Q: What does r²SCAN+rVV10 give for RhAsSe [Pca21]?
A: The theoretical bandgap is 1.1 eV.

Q: What does r2SCAN give for Ga5V5O20·H2O [P1]?
A: The bulk modulus is 16 GPa.

Q: What does r2SCAN give for Zn3Si2P2Se4 [I-42d]?
A: The average volume per atom is 22 A^3/atom.

Task: estimate the r2SCAN result for Zr3GeO8 [P-43m].
Answer: E_form -3.3 eV per atom

Q: What does r2SCAN give for Cr8Se13 [P-1]?
A: The density ρ is 5.56 g/cc, the decomposition energy ΔEd (compound minus competing phases) is 12 meV atom⁻¹, the cohesive energy (E_coh) is 3.68 eV per atom and the total density of states (TDOS) at EF is 0.32 per eV per atom.

Task: estimate the HSE06 result for ilmenite sodium antimonate [R-3].
Answer: E_form -1.6 eV per atom

Task: estimate the r²SCAN+rVV10 result for a neutral Te vacancy (VTe) in Zn2Mg4As2Te3 [I-4m2] (Te-rich growth conditions).
Answer: defect formation energy 3.5 eV

Q: What does PBEsol give for LaHf2N3 [Immm]?
A: The average volume per atom is 14 A^3/atom.

Task: estimate the HSE06 result for Bi3YO6 [Ia-3].
Answer: theoretical minimum direct energy gap 3.65 eV

Task: estimate the r2SCAN result for NiCo2Ti(110) [P4/mmm].
Answer: surface energy γ 2.8 J/m^2

Task: estimate the r2SCAN result for LuNiGe [Pnma].
Answer: bulk modulus 124 GPa

Task: estimate the r2SCAN result for Cs2NiC4N4 [C2/m].
Answer: bulk modulus 12 GPa

Q: What does r²SCAN+rVV10 give for AlNaK2As2 [Ibam]?
A: The E_form is -0.7 eV per atom.

Q: What does RPBE give for Zn3Ni2La(10-10) [P6/mmm]?
A: The RPBE molecular adsorption energy of N2 is -0.29 eV.

Task: estimate the r2SCAN result for AlPt8 [P-31m].
Answer: density ρ 19.43 g/cc, decomposition energy ΔEd (compound minus competing phases) 24 meV atom⁻¹, cohesive energy (E_coh) 5.76 eV per atom and total density of states (TDOS) at EF 1.03 per eV per atom

Q: What does r2SCAN give for SnSc4O(100) [C2/c]?
A: The work function is 4.2 eV.

Task: estimate the r2SCAN result for Co2GeSb3 [Pm] (remark: the magnetic order is undecided).
Answer: maximum on-site magnetic moment 0.74 Bohr magnetons, magnetization 0.00 T, absolute spin polarisation at the Fermi level 2 % and energy of the lowest non-ferromagnetic order relative to the ferromagnetic state -2 meV per magnetic atom

Q: What does r2SCAN give for MoHf3AlScN6(131) [C2]?
A: The surface energy γ is 1.6 J/m^2.

Task: estimate the r2SCAN result for Hf3GeO8 [I-42m].
Answer: G 72 GPa and Young's modulus 197 GPa

Task: estimate the an optimally tuned hybrid with spin-orbit coupling result for kyanite-type Al2GeO5 [P-1].
Answer: theoretical bandgap 7.6 eV

Q: What does r2SCAN give for In10Nb3Ta [Amm2]?
A: The net magnetization is 0.0 Bohr magnetons per atom.

Q: What does HSE06 give for CrAlO3 [R3c]?
A: The theoretical minimum direct energy gap is 4.79 eV.

Q: What does r2SCAN give for TaN (tantalum mononitride) [P-62m]?
A: The E_form is -1.4 eV per atom.
In experiments on TaN (phase not stated), the formation enthalpy is -58.2 kcal/mol (298 K).

Q: What does r²SCAN+rVV10 give for Sc12CsSi2Te12 [P-3m1]?
A: The E_form is -1.3 eV per atom.